First-principles data

Within ωB97X-D3(BJ), gas-phase ligand exchange between Ta(CH3)3Cl2 and Al(CH3)3 to form Ta(CH3)4Cl and Al(CH3)2Cl is found to have a R_Ta–Cl (reacting bond in reactant 1) of 2.33 Å, a Mayer bond order (MBO) of the reactive Ta–Cl bond in the first reactant of 1.11, an atomic charge of Ta in the first reactant from Hirshfeld population analysis of 0.68 e, a length of the reacting Al–C bond in the second reactant of 1.96 Å, a Mayer bond order of the reacting Al-C bond in the second reactant of 1.05 and an aluminum partial charge in reactant 2 (Hirshfeld scheme) of 0.59 e.

gaseous TaCl(OH) (name: chloro(hydroxo)tantalum) was studied in ωB97X-D3(BJ) (remark: a ground state's spin is unsure), where its r(Ta-Cl) equals 2.324 Å, its r(Ta-O) equals 1.878 Å and its Cl-Ta-O bond angle equals 179 degrees.

Within ωB97X-D3(BJ), an intermediate species in the vapor-phase ligand exchange of TaCl5 with BH3 producing TaHCl4 and BH2Cl (singlet, both breaking and forming bonds present) is found to have a r(Ta–Cl) of the scissile bond of 2.47 Å, a Mayer bond order of the reaction's scissile Ta–Cl bond of 0.63, a r(B–H) of the scissile bond of 1.28 Å, a Mayer bond order of the reaction's scissile B–H bond of 0.55, a Ta–H separation for the bond created by the reaction of 1.96 Å and a MBO(Ta–H) for the bond formed during the reaction of 0.37.

Within ωB97X-D3(BJ), gaseous TaClBr⁺ (triplet, cation of: bromochlorotantalum) is found to have a r(Ta-Cl) of 2.198 Å, a r(Ta-Br) of 2.336 Å and a Br-Ta-Cl bond angle of 121 degrees.